First-principles data

Calculations on OH⁻ attack on a SiHF2-GeH3 cluster representing SiGe with Si–Ge bond rupture in aqueous medium (3 extra explicit H2O, [etchant] = 1 M, associative pathway) with ωB97M-V/C-PCM//B3LYP-D4 (remark: this method missed its lab check; rough, as its top isn't a saddle; ωB97M-V's barriers for Ge and SiGe are far above those from measured etch rates) yield a Gibbs free energy of activation ΔG‡ at 25 °C for the greatest climb from the reactants or any previously reached minimum of 39.8 kJ/mol and a log10 of the Eyring rate constant per bond (s⁻¹) at 25 °C and 1 M etchant of 5.8.
Calculations on Mn adatom on free-standing 1L 1H-WSe2 with one V_W point defect with rev-vdW-DF2 on r2SCAN+rVV10 geometries (remark: the same calculation in r2SCAN+rVV10 missed its lab check) yield an E_b at the lowest-energy site, relative to the free atom (positive = bound) of 7.95 eV, an E_TS (through-sheet penetration, free atom = 0) of -7.73 eV, an energy relative to an adatom on the pristine sheet at its deepest site of -7.59 eV and a relative energy of the pass-through transition state (zero: adatom on pristine sheet) of -7.37 eV.
With PBEsol on HSE06 geometries, we obtain for the model's 8 Hf atoms bonded to seven O in the amorphous Hf0.5Zr0.5O2 in a stack of amorphous Hf0.5Zr0.5O2 film on amorphous SiO2 (remark: atoms' shifts narrowly missed their lab check; one small model of the interface; the frozen core made Hf's shifts 21% too large in test molecules) a site-averaged Hf 4f XPS binding energy shift from the mean peak position inside the amorphous Hf0.5Zr0.5O2 (initial-state approximation) of 0.04 eV, an initial-state Hf 4f XPS shift (minimum, referenced to the average peak position inside the amorphous Hf0.5Zr0.5O2 film) of -0.37 eV and a max. initial-state Hf 4f BE shift (vs. mean BE inside the a-Hf0.5Zr0.5O2) of 0.49 eV.
Calculations on MoOBr4(ads) → MoOBr3(ads) + Br(ads) on the Mo(321) surface with RPBE//rev-vdW-DF2 (remark: the top lies below the separated reactants or products) yield an E_a from the adsorbed reactant of -0.01 eV and an E_TS − E(gas-phase reactant) of -4.46 eV.
With LAK on r2SCAN geometries, we obtain for a Ga atom (bonded to 4 O; 3.30 Å from the defect) at interstitial H (charge +1; as a hydroxyl; nearest metals Zn at 2.3 Å, In at 2.3 Å, Zn at 2.4 Å, Ga at 2.7 Å and Zn at 3.0 Å) in amorphous InGaZnO_x (In/Ga/Zn molar ratio 2/1/3) (remark: such values missed their lab check; a learned potential made the glass) a gallium-71 quadrupolar coupling C_Q of 16.7 MHz.
Calculations on Cu on Zn's site next to interstitial Zn in wurtzite ZnO (P63mc) (charge +1) with DFT (r2SCAN) yield a Bader partial charge q on one zinc atom lying 3.2 Å from the defect center of 1.28 e, a Bader partial charge q on one zinc atom lying 3.4 Å from the defect center of 1.28 e, a ⟨q_Bader⟩ over 3 Zn atoms at 3.5 Å from the defect centre of 1.25 e and a ⟨q_Bader⟩ over 2 O atoms at 3.7 Å from the defect centre of -1.27 e.
Calculations on a Si dangling bond (backed by one Ge, one O and one Si) with added Cl near the interface of HfO2/SiO2 on Si0.75Ge0.25(001) strained to Si (0.6 Å into the Si0.75Ge0.25 from interface 1, the upper (001) face of Si0.75Ge0.25 against SiO2) with hybrid DFT (HSE06) (remark: one site in one model) yield a net spin moment, q = 0 of 0.00 Bohr magnetons, a shortest bond distance from the Cl atom, to a neighbouring Si, charge state 0 of 2.078 Å and an intrinsic atomic orbital (IAO) partial charge of Cl in charge state 0 of -0.28 e.
With ωB97M-V//ωB97X-D3(BJ), we obtain for gaseous Ru(tBu-dad) (name: (1,4-di-tert-butyl-1,4-diazabutadiene)ruthenium) (remark: not checked against measurements) a negative-ion vertical detachment energy of 0.50 eV.
Calculations on an O atom (neighbours Ga at 1.84 Å (which has 4 O), In at 2.16 Å (3 O), In at 2.17 Å (5 O); 3.11 Å from the defect) at interstitial H (charge 0; as a hydroxyl; nearest metals Ga at 2.4 Å, Ga at 2.6 Å, In at 2.7 Å, In at 2.8 Å and Ga at 2.8 Å) in amorphous indium-gallium oxide (1:1 In:Ga) with LAK on r2SCAN geometries (remark: not checked against measurements; a learned potential made the glass; this form is never the stable one in HSE06) yield a ¹⁷O Fermi contact term of -48.9 MHz, a ¹⁷O hyperfine principal value (smallest in magnitude) of -37.4 MHz, an intermediate-magnitude principal component of the oxygen-17 hyperfine interaction of -37.6 MHz and a ¹⁷O hyperfine tensor eigenvalue of greatest magnitude of -71.7 MHz.
Calculations on the Si surface vacancy on CrB-structured YSi(001) with mixed Si–Y termination (non-reconstructed surface) with DFT-PBEsol (remark: the same calculation in r2SCAN missed its lab check on pure metals' adatoms; this ideal face wouldn't be stable in equilibrium) yield a migration energy E_m for motion along [100] of 1.56 eV, a ΔE_f + ΔE_m for diffusive transport along [100], stoichiometric crystal at 300 °C of 2.51 eV, an activation energy for migration across [100] of 2.36 eV and a sum of formation and migration energies for diffusion across [100], stoichiometric composition at 300 °C of 3.32 eV.
With B2GP-PLYP-D3(BJ)//ωB97X-D3(BJ), we obtain for the polar dissociation of an isolated CHF2CN molecule to CF2CN⁺ and H⁻ by electron impact (parent molecule: difluoroacetonitrile) (remark: not checked against measurements) a 0 K thermochemical threshold energy of 12.98 eV.
With DFT (r2SCAN), we obtain for an In atom (neighbours O at 2.07, 2.13, 2.13, 2.14 and 2.20 Å; nearest metal In at 3.21 Å; 2.72 Å from the defect) at an O vacancy holding one H (charge 0; as H on metal; the missing O was bonded to 4 In; nearest metals In at 2.1 Å, In at 2.2 Å, In at 2.6 Å, In at 2.7 Å and Ga at 3.6 Å) in amorphous InGaZnO4 of low density (5.53 g/cm³) (remark: a learned potential made the glass; this form is never the stable one in HSE06) a site-projected s spin magnetisation (PAW sphere) of -0.001 electrons, a p contribution to the atom's net spin in its projector augmented-wave (PAW) sphere of -0.001 electrons and a net spin of d character in the atom's projector augmented-wave sphere of 0.000 electrons.
With rev-vdW-DF2, we obtain for dissociation of adsorbed HCN into CH* and N* on Al-terminated Al3Ta(110) (remark: not checked against measurements) a ΔE_rxn (species adsorbed separately) of -0.46 eV.
Calculations on SiGe (F-43m) with Tl on 3.12% of the Si sites (7.3×10²⁰ cm⁻³) (ordered alloy, periodic array of neutral dopants, at the undoped r2SCAN lattice, no spin-orbit coupling) with TASK on r2SCAN geometries (remark: not checked against measurements) yield a distance of E_F below the VB edge of 0.291 eV and a depth of the Fermi level below the CBM of 1.226 eV.
With ωB97M-V/SMD//B3LYP-D4 with no outer waters, we obtain for [TaO(C2H4NO2)(OH)2(H2O)] in aqueous solution (distorted octahedral, singlet, ligand bound by 1 amine N and 1 carboxyl O; ligand, in any protonation state: glycinate) a HOMO energy of -10.494 eV, an E(LUMO) (may correspond to a diffuse state) of 0.691 eV, an implicit solvation energy of -208.0 kJ/mol and a dipole moment of 15.15 D.
With DFT (r2SCAN), we obtain for Ca/Hf co-substituted wurtzite Al0.67Sc0.33N with cation-site fractions of 2.08% Ca and 2.08% Hf (no applied stress, one SQS realization with cell contents Al30Sc16HfCaN48) (remark: not checked against measurements) a lattice parameter a of 3.291 Å and a c lattice parameter of 5.020 Å.